Relaxed structures from a DFT study of N2H4 adsorbed on Ru(0001) precovered with 1.3 dmpd per nm²

They can include metastable forms and reference structures, such as a clean host or a free molecule. Learned potentials proposed many of the starting structures, and made any amorphous part.

A slab (C14H26N2Ru100), relaxed in rev-vdW-DF2 with the first 50 atoms held:
142
Lattice="13.5531 0 0 -6.7765 11.7373 0 0 0 25" pbc="T T F"
Ru 0 1.565 6
Ru 2.711 1.565 6
Ru 5.421 1.565 6
Ru 8.132 1.565 6
Ru 10.842 1.565 6
Ru -1.355 3.912 6
Ru 1.355 3.912 6
Ru 4.066 3.912 6
Ru 6.777 3.912 6
Ru 9.487 3.912 6
Ru -2.711 6.26 6
Ru 0 6.26 6
Ru 2.711 6.26 6
Ru 5.421 6.26 6
Ru 8.132 6.26 6
Ru -4.066 8.607 6
Ru -1.355 8.607 6
Ru 1.355 8.607 6
Ru 4.066 8.607 6
Ru 6.776 8.607 6
Ru -5.421 10.955 6
Ru -2.711 10.955 6
Ru 0 10.955 6
Ru 2.711 10.955 6
Ru 5.421 10.955 6
Ru 1.355 0.782 8.138
Ru 4.066 0.782 8.138
Ru 6.777 0.782 8.138
Ru 9.487 0.782 8.138
Ru 12.198 0.782 8.138
Ru 0 3.13 8.138
Ru 2.711 3.13 8.138
Ru 5.421 3.13 8.138
Ru 8.132 3.13 8.138
Ru 10.843 3.13 8.138
Ru -1.355 5.477 8.138
Ru 1.355 5.477 8.138
Ru 4.066 5.477 8.138
Ru 6.777 5.477 8.138
Ru 9.487 5.477 8.138
Ru -2.711 7.825 8.138
Ru 0 7.825 8.138
Ru 2.711 7.825 8.138
Ru 5.421 7.825 8.138
Ru 8.132 7.825 8.138
Ru -4.066 10.172 8.138
Ru -1.355 10.172 8.138
Ru 1.355 10.172 8.138
Ru 4.066 10.172 8.138
Ru 6.777 10.172 8.138
Ru -4.062 8.6 10.23
Ru 5.421 10.954 10.247
Ru 0.001 1.565 10.285
Ru 2.708 1.566 10.279
Ru 5.43 1.563 10.26
Ru 8.123 1.57 10.27
Ru 10.836 1.573 10.264
Ru -1.347 3.914 10.268
Ru 1.362 3.912 10.288
Ru 4.064 3.91 10.276
Ru 6.767 3.918 10.262
Ru 9.491 3.912 10.27
Ru -2.704 6.266 10.278
Ru 0 6.255 10.261
Ru 2.71 6.259 10.272
Ru 5.42 6.26 10.282
Ru 8.125 6.254 10.273
Ru -1.359 8.613 10.287
Ru 1.352 8.61 10.265
Ru 4.067 8.617 10.274
Ru 6.78 8.623 10.274
Ru -5.412 10.948 10.263
Ru -2.713 10.948 10.281
Ru -0.001 10.953 10.287
Ru 2.712 10.956 10.282
Ru 1.346 0.804 12.346
Ru 4.071 0.783 12.34
Ru 9.474 0.781 12.316
Ru -0.003 3.118 12.333
Ru 10.892 3.122 12.327
Ru -1.396 5.458 12.311
Ru 4.055 5.53 12.332
Ru 6.771 5.523 12.343
Ru 9.514 5.47 12.343
Ru -2.702 7.809 12.346
Ru 5.415 7.787 12.326
Ru 8.131 7.824 12.339
Ru 2.763 7.854 12.312
Ru -1.33 10.19 12.335
Ru 1.367 10.189 12.338
Ru 6.808 0.731 12.352
Ru 12.173 0.827 12.366
Ru 2.684 3.116 12.359
Ru 8.165 3.146 12.409
Ru 5.376 3.166 12.447
Ru 1.354 5.496 12.375
Ru 0.01 7.819 12.374
Ru -4.029 10.176 12.433
Ru 4.026 10.163 12.37
Ru 6.741 10.172 12.468
C 4.19 2.305 14.132
C -4.266 8.748 14.118
C 5.394 11.01 14.099
C 8.078 4.551 14.165
H 12.216 0.389 14.349
H 4.287 1.191 14.329
H 7.178 5.213 14.325
H 8.365 8.076 14.255
C 6.653 2.478 14.364
C -5.71 10.813 14.365
H 1.117 0.187 14.514
H 6.692 1.37 14.52
H 3.224 2.671 14.549
C 7.944 3.14 14.531
N 0.923 5.964 14.483
N 0.439 7.352 14.481
C -4.416 10.14 14.549
H 4.408 10.617 14.466
C 5.352 3.092 14.566
H 8.971 5.058 14.588
H -3.399 8.218 14.566
C 6.537 10.219 14.578
H 0.12 5.353 14.7
H 1.235 7.966 14.711
H 9.018 1.397 15.222
H 9.992 2.889 15.183
H 4.297 4.874 15.186
H 1.665 5.836 15.185
H -0.315 7.48 15.17
H 5.431 8.462 15.185
C 8.989 2.486 15.397
H -2.422 10.405 15.364
C 6.262 9.094 15.543
C 5.095 4.204 15.554
C -3.465 10.675 15.591
H 3.246 0.033 15.666
H 7.134 8.45 15.715
H 5.978 4.817 15.764
H 8.765 2.654 16.468
H 4.762 3.764 16.512
H 5.97 9.523 16.519
H -3.727 10.265 16.585

A slab (C14H26N2Ru100), relaxed in rev-vdW-DF2 with the first 50 atoms held:
142
Lattice="13.5531 0 0 -6.7765 11.7373 0 0 0 25" pbc="T T F"
Ru 0 1.565 6
Ru 2.711 1.565 6
Ru 5.421 1.565 6
Ru 8.132 1.565 6
Ru 10.842 1.565 6
Ru -1.355 3.912 6
Ru 1.355 3.912 6
Ru 4.066 3.912 6
Ru 6.777 3.912 6
Ru 9.487 3.912 6
Ru -2.711 6.26 6
Ru 0 6.26 6
Ru 2.711 6.26 6
Ru 5.421 6.26 6
Ru 8.132 6.26 6
Ru -4.066 8.607 6
Ru -1.355 8.607 6
Ru 1.355 8.607 6
Ru 4.066 8.607 6
Ru 6.776 8.607 6
Ru -5.421 10.955 6
Ru -2.711 10.955 6
Ru 0 10.955 6
Ru 2.711 10.955 6
Ru 5.421 10.955 6
Ru 1.355 0.782 8.138
Ru 4.066 0.782 8.138
Ru 6.777 0.782 8.138
Ru 9.487 0.782 8.138
Ru 12.198 0.782 8.138
Ru 0 3.13 8.138
Ru 2.711 3.13 8.138
Ru 5.421 3.13 8.138
Ru 8.132 3.13 8.138
Ru 10.843 3.13 8.138
Ru -1.355 5.477 8.138
Ru 1.355 5.477 8.138
Ru 4.066 5.477 8.138
Ru 6.777 5.477 8.138
Ru 9.487 5.477 8.138
Ru -2.711 7.825 8.138
Ru 0 7.825 8.138
Ru 2.711 7.825 8.138
Ru 5.421 7.825 8.138
Ru 8.132 7.825 8.138
Ru -4.066 10.172 8.138
Ru -1.355 10.172 8.138
Ru 1.355 10.172 8.138
Ru 4.066 10.172 8.138
Ru 6.777 10.172 8.138
Ru 5.414 1.575 10.233
Ru 2.703 6.263 10.225
Ru -1.359 8.601 10.25
Ru 6.773 8.611 10.247
Ru -0.004 1.562 10.266
Ru 2.701 1.566 10.284
Ru 8.133 1.564 10.268
Ru 10.843 1.567 10.278
Ru -1.357 3.911 10.272
Ru 1.363 3.918 10.267
Ru 4.069 3.919 10.276
Ru 6.777 3.91 10.272
Ru 9.489 3.914 10.275
Ru 0.003 6.249 10.279
Ru -2.71 6.26 10.273
Ru 5.416 6.26 10.265
Ru 8.13 6.258 10.283
Ru -4.055 8.605 10.284
Ru 1.35 8.617 10.291
Ru 4.076 8.598 10.278
Ru -5.419 10.953 10.28
Ru -2.704 10.951 10.278
Ru 0.003 10.963 10.264
Ru 2.714 10.952 10.275
Ru 5.429 10.955 10.271
Ru 4.06 0.789 12.348
Ru 9.526 0.79 12.329
Ru 12.174 0.779 12.324
Ru -0.006 3.14 12.319
Ru 2.706 3.137 12.314
Ru 5.438 3.129 12.333
Ru 8.166 3.148 12.327
Ru 10.836 3.131 12.339
Ru -1.348 5.43 12.327
Ru 6.807 5.431 12.348
Ru 9.498 5.474 12.334
Ru 2.702 7.839 12.34
Ru -4.063 10.192 12.319
Ru 1.405 10.174 12.348
Ru 4.039 10.2 12.331
Ru 1.345 0.793 12.392
Ru 6.807 0.801 12.415
Ru 4.061 5.441 12.427
Ru 1.343 5.458 12.351
Ru -2.74 7.796 12.362
Ru 0.002 7.79 12.354
Ru 8.176 7.82 12.362
Ru 6.775 10.194 12.36
Ru 5.439 7.856 12.476
Ru -1.369 10.136 12.47
C 5.54 1.307 14.148
C 2.926 6.331 14.127
C -1.295 8.562 14.089
C 6.813 8.562 14.082
H 4.507 0.836 14.276
H 2.81 7.461 14.269
H -0.297 8.022 14.303
H 7.767 7.977 14.335
C -0.184 10.757 14.338
C 5.432 6.548 14.367
H 6.955 9.625 14.427
C 6.68 0.474 14.525
C 4.206 5.759 14.544
H 6.368 5.949 14.513
H -2.118 7.911 14.482
H 0.805 10.234 14.467
N 1.262 0.886 14.579
H 5.528 2.315 14.597
H 2.032 5.841 14.568
C 5.565 7.974 14.587
C -1.357 9.94 14.588
H 1.091 2.859 14.801
H 0.737 0.064 14.899
H 2.214 0.779 14.947
H -0.306 2.057 14.961
H 4.61 9.812 15.208
H -3.415 9.938 15.245
H 8.705 0.518 15.282
N 0.679 2.034 15.278
H 7.89 2.098 15.291
H 3.443 3.887 15.328
C 7.738 1.02 15.451
H 5.204 4.127 15.541
C 4.226 4.632 15.544
C 4.739 8.774 15.56
C -2.426 10.279 15.596
H 3.744 8.346 15.735
H -2.475 11.352 15.82
H 7.449 0.858 16.507
H 5.259 8.805 16.535
H -2.206 9.759 16.546
H 4.059 5.024 16.565

A slab (C14H26N2Ru100), relaxed in rev-vdW-DF2 with the first 50 atoms held:
142
Lattice="13.5531 0 0 -6.7765 11.7373 0 0 0 25" pbc="T T F"
Ru 0 1.565 6
Ru 2.711 1.565 6
Ru 5.421 1.565 6
Ru 8.132 1.565 6
Ru 10.842 1.565 6
Ru -1.355 3.912 6
Ru 1.355 3.912 6
Ru 4.066 3.912 6
Ru 6.777 3.912 6
Ru 9.487 3.912 6
Ru -2.711 6.26 6
Ru 0 6.26 6
Ru 2.711 6.26 6
Ru 5.421 6.26 6
Ru 8.132 6.26 6
Ru -4.066 8.607 6
Ru -1.355 8.607 6
Ru 1.355 8.607 6
Ru 4.066 8.607 6
Ru 6.776 8.607 6
Ru -5.421 10.955 6
Ru -2.711 10.955 6
Ru 0 10.955 6
Ru 2.711 10.955 6
Ru 5.421 10.955 6
Ru 1.355 0.782 8.138
Ru 4.066 0.782 8.138
Ru 6.777 0.782 8.138
Ru 9.487 0.782 8.138
Ru 12.198 0.782 8.138
Ru 0 3.13 8.138
Ru 2.711 3.13 8.138
Ru 5.421 3.13 8.138
Ru 8.132 3.13 8.138
Ru 10.843 3.13 8.138
Ru -1.355 5.477 8.138
Ru 1.355 5.477 8.138
Ru 4.066 5.477 8.138
Ru 6.777 5.477 8.138
Ru 9.487 5.477 8.138
Ru -2.711 7.825 8.138
Ru 0 7.825 8.138
Ru 2.711 7.825 8.138
Ru 5.421 7.825 8.138
Ru 8.132 7.825 8.138
Ru -4.066 10.172 8.138
Ru -1.355 10.172 8.138
Ru 1.355 10.172 8.138
Ru 4.066 10.172 8.138
Ru 6.777 10.172 8.138
Ru -2.702 6.259 10.246
Ru -2.705 10.961 10.229
Ru -0.006 1.562 10.287
Ru 2.717 1.56 10.266
Ru 5.423 1.561 10.289
Ru 8.129 1.566 10.277
Ru 10.849 1.558 10.253
Ru -1.35 3.914 10.276
Ru 1.36 3.912 10.269
Ru 4.059 3.91 10.261
Ru 6.772 3.907 10.273
Ru 9.487 3.91 10.277
Ru -0.005 6.248 10.277
Ru 2.713 6.261 10.288
Ru 5.42 6.257 10.274
Ru 8.136 6.258 10.28
Ru -4.057 8.618 10.262
Ru -1.365 8.6 10.274
Ru 1.353 8.6 10.28
Ru 4.066 8.602 10.268
Ru 6.766 8.607 10.269
Ru -5.42 10.941 10.273
Ru 0.011 10.96 10.28
Ru 2.707 10.958 10.266
Ru 5.413 10.957 10.281
Ru 1.326 0.785 12.329
Ru 6.758 0.784 12.327
Ru 0.022 3.132 12.339
Ru 2.665 3.092 12.312
Ru 10.845 3.118 12.343
Ru 1.341 5.477 12.333
Ru 6.822 5.498 12.312
Ru 0.02 7.806 12.323
Ru 5.469 7.81 12.334
Ru 8.088 7.831 12.341
Ru 1.324 10.139 12.345
Ru -1.325 10.173 12.341
Ru 6.775 10.158 12.324
Ru 4.054 0.792 12.356
Ru 9.439 0.802 12.446
Ru 12.254 0.776 12.351
Ru 5.404 3.127 12.373
Ru 8.138 3.161 12.36
Ru -1.31 5.437 12.364
Ru 4.08 5.461 12.377
Ru 9.466 5.476 12.356
Ru 2.695 7.796 12.35
Ru 4.073 10.131 12.421
Ru -4.08 10.188 12.43
Ru -2.676 7.789 12.473
C 9.581 2.329 14.129
C -2.734 6.234 14.102
C -2.73 10.741 14.112
C 2.748 9.559 14.153
H 10.594 2.809 14.348
H 9.822 5.728 14.345
H 1.719 10.021 14.295
H -1.682 10.297 14.258
C 10.622 0.091 14.36
C -3.777 8.453 14.381
H 4.053 0.029 14.546
H 11.611 0.595 14.514
H 8.783 2.99 14.541
N 5.2 3.738 14.49
N 4.253 4.862 14.479
H -1.903 5.569 14.459
H 8.792 7.945 14.535
C -3.85 9.909 14.547
C 3.894 10.377 14.542
C 9.458 0.93 14.564
C -2.608 7.618 14.582
H 2.728 8.544 14.599
H 6.13 4.12 14.72
H 3.317 4.489 14.702
H 7.38 0.978 15.155
H 4.923 3.033 15.187
H 4.523 5.576 15.171
H -0.53 7.507 15.163
H 5.147 8.759 15.249
H -5.085 11.513 15.321
H 5.857 10.385 15.411
C 8.349 0.607 15.535
C -1.478 7.941 15.526
C 4.922 9.812 15.483
H 7.781 9.877 15.504
C -4.842 10.46 15.535
H -1.331 9.018 15.67
H 1.47 11.271 15.737
H 8.556 1.106 16.5
H -1.697 7.5 16.517
H 4.564 9.876 16.529
H -4.436 10.393 16.564

A slab (C14H26N2Ru100), relaxed in rev-vdW-DF2 with the first 50 atoms held:
142
Lattice="13.5531 0 0 -6.7765 11.7373 0 0 0 25" pbc="T T F"
Ru 0 1.565 6
Ru 2.711 1.565 6
Ru 5.421 1.565 6
Ru 8.132 1.565 6
Ru 10.842 1.565 6
Ru -1.355 3.912 6
Ru 1.355 3.912 6
Ru 4.066 3.912 6
Ru 6.777 3.912 6
Ru 9.487 3.912 6
Ru -2.711 6.26 6
Ru 0 6.26 6
Ru 2.711 6.26 6
Ru 5.421 6.26 6
Ru 8.132 6.26 6
Ru -4.066 8.607 6
Ru -1.355 8.607 6
Ru 1.355 8.607 6
Ru 4.066 8.607 6
Ru 6.776 8.607 6
Ru -5.421 10.955 6
Ru -2.711 10.955 6
Ru 0 10.955 6
Ru 2.711 10.955 6
Ru 5.421 10.955 6
Ru 1.355 0.782 8.138
Ru 4.066 0.782 8.138
Ru 6.777 0.782 8.138
Ru 9.487 0.782 8.138
Ru 12.198 0.782 8.138
Ru 0 3.13 8.138
Ru 2.711 3.13 8.138
Ru 5.421 3.13 8.138
Ru 8.132 3.13 8.138
Ru 10.843 3.13 8.138
Ru -1.355 5.477 8.138
Ru 1.355 5.477 8.138
Ru 4.066 5.477 8.138
Ru 6.777 5.477 8.138
Ru 9.487 5.477 8.138
Ru -2.711 7.825 8.138
Ru 0 7.825 8.138
Ru 2.711 7.825 8.138
Ru 5.421 7.825 8.138
Ru 8.132 7.825 8.138
Ru -4.066 10.172 8.138
Ru -1.355 10.172 8.138
Ru 1.355 10.172 8.138
Ru 4.066 10.172 8.138
Ru 6.777 10.172 8.138
Ru 5.415 1.554 10.233
Ru 9.495 3.91 10.25
Ru -4.063 8.601 10.227
Ru 5.423 10.954 10.249
Ru -0.001 1.563 10.282
Ru 2.715 1.568 10.279
Ru 8.13 1.577 10.282
Ru 10.839 1.574 10.28
Ru -1.349 3.916 10.265
Ru 1.361 3.91 10.279
Ru 4.068 3.911 10.267
Ru 6.77 3.91 10.265
Ru -2.701 6.27 10.27
Ru -0.001 6.254 10.256
Ru 2.708 6.259 10.273
Ru 5.421 6.266 10.28
Ru 8.122 6.25 10.289
Ru -1.362 8.613 10.281
Ru 1.354 8.611 10.267
Ru 4.069 8.618 10.274
Ru 6.781 8.624 10.277
Ru -5.414 10.947 10.264
Ru 0.004 10.945 10.278
Ru -2.716 10.955 10.284
Ru 2.709 10.957 10.279
Ru 1.379 0.824 12.349
Ru 4.06 0.797 12.337
Ru 9.462 0.757 12.32
Ru -0.002 3.116 12.329
Ru 2.688 3.136 12.33
Ru -1.368 5.484 12.301
Ru 4.055 5.504 12.325
Ru 6.745 5.515 12.346
Ru -2.698 7.81 12.339
Ru 5.417 7.784 12.333
Ru 8.13 7.808 12.338
Ru 2.766 7.852 12.308
Ru -1.333 10.169 12.325
Ru 1.368 10.188 12.336
Ru 6.785 0.752 12.35
Ru 12.18 0.822 12.363
Ru 5.393 3.14 12.424
Ru 10.896 3.128 12.367
Ru 1.361 5.483 12.373
Ru 9.519 5.49 12.358
Ru 0.01 7.822 12.375
Ru -4.032 10.181 12.432
Ru 4.029 10.162 12.369
Ru 8.171 3.13 12.465
Ru 6.742 10.172 12.469
C 5.59 1.761 14.149
C 9.492 3.962 14.09
C -4.251 8.77 14.134
C 5.405 11.007 14.093
H 12.225 0.388 14.341
H 6.499 1.091 14.291
H 9.462 5.089 14.319
H 8.388 8.097 14.268
C 7.043 3.816 14.358
C -5.705 10.824 14.369
H 1.117 0.197 14.514
C 5.74 3.165 14.532
H 10.472 3.565 14.467
H 7.004 4.929 14.493
N 0.957 5.958 14.476
N 0.457 7.343 14.478
C -4.405 10.164 14.546
H 4.416 10.613 14.456
H 4.713 1.253 14.588
C 8.337 3.203 14.583
H -3.378 8.246 14.575
C 6.547 10.221 14.58
H 0.171 5.338 14.724
H 1.248 7.963 14.71
H 9.408 1.433 15.204
H 1.725 5.844 15.153
H -0.294 7.458 15.172
H 5.438 8.47 15.19
H 3.729 3.393 15.289
H 4.695 4.893 15.293
H -2.4 10.454 15.321
H 3.28 0.113 15.538
C 4.737 3.802 15.461
C 6.273 9.098 15.546
C -3.438 10.751 15.543
C 8.595 2.087 15.563
H 7.142 8.451 15.714
H 7.713 1.465 15.753
H 8.909 2.524 16.53
H 5.017 3.626 16.518
H 5.986 9.528 16.524
H -3.69 10.412 16.567
